Within r2SCAN+rVV10, Sn₃AgCl₇ in P2₁ is found to have a mean Bader charge (Ag) of 0.60 e, a mean Bader charge (Sn) of 1.30 e and a mean Bader charge (Cl) of -0.64 e. Within r2SCAN+rVV10, Nd₃N₂SeBr in Pnma is found to have a field gradient Vzz (Se) of 3.21 ×10²¹ V/m², a field gradient's asymmetry (Se) of 0.74, a field gradient Vzz (Br) of -4.92 ×10²¹ V/m², a field gradient's asymmetry (Br) of 0.35, a quadrupole coupling size (Br) of 36.7 MHz and a highest NQR line (Br) of 18.7 MHz. Pt₃Fe in Pmmn was studied in r2SCAN meta-GGA, where its resistivity times mean free path along worst axis equals 13.5 ×10⁻¹⁶ Ω m² and its spin polarisation of current equals 53 %. PdScY₂ in P4/mmm was studied in r2SCAN meta-GGA, where its log moment slope with log volume equals 0.14 and its hydrostatic bulk modulus equals 60.6 GPa. Within r2SCAN+rVV10, AgScTe2 in R-3m is found to have a distance to the next valence band of 0.00 eV. Nb₂CoMg₂O₈ in C2/c was studied in HSE06 hybrid DFT, where its calculated least direct gap equals 4.07 eV. BaCeP₂O₈ in C2 was studied in r2SCAN shifted to the HSE06 gap, where its refractive index at 589 nm (nearly perpendicular to the bc plane) equals 1.87, its refractive index at 589 nm (along b) equals 1.97 and its refractive index at 589 nm (at 7° from c) equals 2.00. Within r2SCAN meta-GGA, SrSeO₃ in P2₁/c is found to have a mean Bader charge (Sr) of 1.68 e, a mean Bader charge (Se) of 2.02 e and a mean Bader charge (O) of -1.23 e. Within r2SCAN+rVV10, BaLiRb₂Cl₅ in Cmc2₁ is found to have an electron effective mass of 0.50 m_e. Within r2SCAN shifted to the HSE06 gap, Hf₇SiO₁₆ in P-1 is found to have an onset of direct absorption at 1 per μm of 6.33 eV, a calculated onset above band gap of 0.19 eV, an onset of direct absorption at 10 per μm of 6.69 eV, a direct absorption at 589 nm of 0.00 per μm and an efficiency of an ideal solar cell 0.5 μm thick by direct absorption of 0.0 %. Pt₅Rh in P4/mmm was studied in r2SCAN meta-GGA, where its electrons per atom (filled shells, Rh 4d) equals 8.1, its band centre from the Fermi level (filled shells, Rh 4d) equals -2.90 eV, its electrons per atom (filled shells, Pt 5d) equals 8.9 and its band centre from the Fermi level (filled shells, Pt 5d) equals -3.47 eV. Within r2SCAN+U+rVV10, WCoTeO₆ in P2₁2₁2 is found to have a hole mass (along b) of 2.9 m_e, a hole mass (along a) of 3.1 m_e and a hole mass (along c) of 29 m_e. GaZnPt in P4/nmm was studied in r2SCAN meta-GGA, where its plasma frequency equals 7.69 eV, its rms Fermi velocity equals 10.4 ×10⁵ m/s, its resistivity times mean free path equals 9.08 ×10⁻¹⁶ Ω m², its lowest plasma frequency equals 7.14 eV, its highest plasma frequency equals 7.95 eV and its resistivity times mean free path along best axis equals 8.44 ×10⁻¹⁶ Ω m². CuAg₂Br₃ in P3m1 was studied in r2SCAN+rVV10 shifted to the HSE06 gap, where its refractive index at 589 nm (across c) equals 2.18 and its refractive index at 589 nm (along c) equals 2.38. C₁₄H₁₀HgN₆S₂ in C2/c was studied in r2SCAN+rVV10, where its electrons per atom (filled shells, Hg 5d) equals 9.9, its band centre from the valence band top (filled shells, Hg 5d) equals -5.62 eV, its electrons per atom (filled shells, C 2p) equals 2.7, its band centre from the valence band top (filled shells, C 2p) equals -4.65 eV, its electrons per atom (filled shells, N 2p) equals 3.5 and its band centre from the valence band top (filled shells, N 2p) equals -3.26 eV. PtAsSe₄ in C2/m was studied in r2SCAN+rVV10 (remark: metallic, and in good metals electrons carry most of the heat), where its bulk over shear modulus equals 1.73, its longitudinal sound speed equals 2.89 km/s, its transverse sound speed equals 1.65 km/s, its mean sound speed equals 1.84 km/s, its Debye temperature equals 194 K and its minimum lattice thermal conductivity equals 0.44 W/(m K).